{"compound": "C15 Cr2Nb", "system": "substitutional W impurity at the Nb site (W(Nb)), site fraction 1/8", "method": "r2SCAN meta-GGA", "remark": "doubtful", "density of states within about 0.4 eV of the Fermi level [states/eV per atom]": 0.992}
{"compound": "tetragonal ordered In0.5Al0.5N", "space_group": "I-42d", "system": "(110) face, film thickness 6.6 Å", "method": "GGA-PBEsol", "electron affinity [eV]": 4.34}
{"compound": "Lu3GaO6", "space_group": "R-3", "system": "Cd substituting for Ga (site 2 of 2), 1 in 4", "method": "r2SCAN+rVV10", "remark": "doubtful: it includes the strain energy of another functional's geometry", "substitution energy [eV]": 4.54}
{"compound": "rhombohedral ordered SnS1.25Se0.75", "space_group": "R3m", "system": "neutral Sn vacancy (V(Sn)) (next to 3 S and 3 Se), 24-atom supercell, elemental reference states", "method": "DFT-LDA", "remark": "doubtful", "formation energy [eV]": 5.04}
{"compound": "rhombohedral Ni3PbS2Sn", "space_group": "R-3m", "method": "SevenNet-0 (machine-learned potential)", "volume [Å³/atom]": 17.4}
{"compound": "anatase hafnia", "system": "neutral Hf vacancy (V(Hf)), Hf-rich limit, 30-atom supercell", "method": "r2SCAN meta-GGA", "formation energy [eV]": 18.94}
{"compound": "zinc-blende gallium(III) arsenide", "space_group": "F-43m", "system": "(110) face, film thickness 18.1 Å", "method": "PET-OMat-S (machine-learned potential)", "surface energy [J/m2]": 0.54, "measured": "surface energy 0.86 J/m² (zinc-blende, (110) face)"}
{"compound": "SnGe3", "space_group": "P3m1", "system": "(11-20) surface, 10.4 Å film, hydrogen-capped", "method": "r2SCAN meta-GGA", "calculated smallest direct gap [eV]": 1.105}
{"compound": "triclinic In2O5P", "space_group": "P-1", "system": "substitutional F impurity at the O site (F(O)) (site 3 of 5), site fraction 1/20", "method": "GGA-PBE", "substitution energy [eV]": 0.82}
{"compound": "Rh2O3(II)-type indium(III) oxide", "system": "(100) face, film thickness 15.9 Å", "method": "vdW-DF-C09", "remark": "doubtful: it includes the strain energy of another functional's geometry", "surface energy [J/m2]": 1.46}
{"compound": "rhombohedral Mg6S7Zn", "space_group": "R-3m", "system": "neutral S-on-Mg antisite defect (S(Mg)) (site 3 of 3), 42-atom supercell, elemental reference states", "method": "r2SCAN+D3(BJ)", "remark": "doubtful: it includes the strain energy of another functional's geometry", "formation energy [eV]": 6.16}
{"compound": "cubic ordered Mg0.75Zn0.25O", "space_group": "Pm-3m", "method": "r2SCAN meta-GGA", "energy of mixing from MgO and ZnO in the Fm-3m structure [meV/atom]": -3.335}